Calculated properties

r²SCAN run on cubic Rb2SeCl6 (space group Fm-3m) finished: lowest optical phonon at the zone centre (negative if imaginary) = 41.53 cm⁻¹, mean electronic relative permittivity = 3.336, long-wavelength refractive index (mean over directions) = 1.827, birefringence (extraordinary less ordinary index) = 0.000
HSE12s run on tetragonal Sr4ZnIn (space group P4/mmm) finished: computed band gap = 0.00 eV